Compound	Case	Functional	Remark	Result
free-standing (011) slab of polar orthorhombic (Pca21) Hf₀.₅Zr₀.₅O₂ with 8 cation layers	polar axis c, Hf and Zr in alternate planes, with 2 × (OH⁻ added on the positive face and H⁺ added on the negative face) per 37 Å² cell	one-shot HSE06 on r²SCAN+rVV10 orbitals and geometries	not checked against measurements; sensitive to the arrangement of H; the k-mesh can miss a band edge	ionisation energy (polarization's positive face) 6.80 eV; ionisation energy (polarization's negative face) 5.95 eV; electron affinity (polarization's positive face) 1.94 eV; electron affinity (polarization's negative face) 1.08 eV; computed band gap (counting any surface states) 4.9 eV
a free-standing (100) film of 6 cation layers cut from monoclinic (P21/c) ZrO2	at +1.5% biaxial strain, bare	r²SCAN+rVV10	not checked against measurements; the k-mesh can miss a band edge	ionisation energy (mean of both faces) 7.55 eV; electron affinity (mean of both faces) 3.67 eV; computed band gap (counting any surface states) 3.9 eV
free-standing (011) slab of polar orthorhombic (Pca21) HfO₂ with 16 cation layers	polar axis c, bare, faces named by its polarization as cut	one-shot HSE06 on r²SCAN+rVV10 orbitals and geometries	not checked against measurements; the film left that phase as it relaxed, and what it became depends on the search; the phase may yet survive in DFT; a lower form may have been missed; the k-mesh can miss a band edge	ionisation energy (polarization's positive face) 6.90 eV; ionisation energy (polarization's negative face) 6.90 eV; electron affinity (polarization's positive face) 1.31 eV; electron affinity (polarization's negative face) 1.31 eV; computed band gap (counting any surface states) 5.6 eV